DFT (r2SCAN) run on ZrTi5C6 [C2/m], boron incorporated on the carbon sublattice (site 1 of 2), 1/18 substitution finished: near-Fermi-level density of states (DOS, window half-width ≈ 0.4 eV) = 0.164 states/eV per atom
r2SCAN-L run on Sc3C2Sb [P63/mmc] finished: near-Fermi-level density of states (DOS, window half-width ≈ 0.4 eV) = 0.560 states/eV per atom
DFT (PBEsol) run on perovskite yttrium scandate, cobalt incorporated on the scandium sublattice, 1/8 substitution finished: substitution energy = 6.78 eV
DFT (PBEsol) run on BaCa2Mg2Sn2 [R-3m] (remark: without LO-TO splitting) finished: top zone-centre optical mode = 257 cm-1
DFT (r2SCAN) run on Cd3Zn4S7 [Cm], neutral sulfur vacancy (site 4 of 7), relative to the pure elements, supercell of 28 atoms finished: formation enthalpy = 2.79 eV
DFT (LDA) run on Nb2S [P4/nmm], (100) facet, 8.3 Å thick film finished: workfunction = 3.99 eV
HSEsol run on Sc6Al2PO11 [P1], far pair (remark: doubtful: it includes the strain energy of another functional's geometry) finished: pair interaction energy (negative = attractive) = 0.018 eV
N12-SX run on Hf2ZrS4Se2, two-dimensional structure finished: ionization potential = 6.66 eV
DFT (PBEsol) run on 312 MAX phase Zr3C2Sn, neutral carbon vacancy, relative to the pure elements, supercell of 36 atoms finished: formation enthalpy = 2.75 eV
r2SCAN+D3(BJ) run on Ga2S2Te [I41md], Cl substituting for Te, 1 in 6 finished: total spin moment ms of the cell = 1 μ_B, largest local magnetic moment (spin contribution) = 0.143 μ_B
hybrid DFT (HSE06) run on KGaPo2 [I4/mcm], (101) facet, 8.2 Å thick film finished: nearest-neighbor distance averaged over all atoms = 2.887 Å, slab thickness between the outermost nuclei = 6.951 Å, shortest nearest-neighbor distance = 2.555 Å
MS1 run on CaFeCoC2 [I-4m2] (remark: doubtful: it includes the strain energy of another functional's geometry) finished: formation enthalpy = 0.04 eV atom⁻¹